DFT results

r2SCAN+rVV10 predicts that a neutral P atom on Si's site in Si(001)-(2×1)-Cl surface (surface supercell of 2.36 nm²) has a mean length of the P atom's bonds to the host (in the sixth atomic layer) of 2.34 Å, a mean length of the P atom's bonds to the host (in the ninth atomic layer) of 2.34 Å and a mean length of the P atom's bonds to the host (in the top atomic layer, without that site's Cl) of 2.31 Å.

r2SCAN+rVV10 gives a neutral P atom on Ge's site in 2×2 adatom structure of clean Ge(111) (surface supercell of 1.66 nm²) a mean length of the P atom's bonds to the host (in an adatom's place) of 2.57 Å, a mean length of the P atom's bonds to the host (in the top atomic layer (a site that bears an adatom)) of 2.49 Å, a mean length of the P atom's bonds to the host (in the top atomic layer (a threefold site)) of 2.36 Å, a mean length of the P atom's bonds to the host (in the second atomic layer) of 2.47 Å, a mean length of the P atom's bonds to the host (in the third atomic layer) of 2.37 Å and a mean length of the P atom's bonds to the host (in the sixth atomic layer) of 2.41 Å.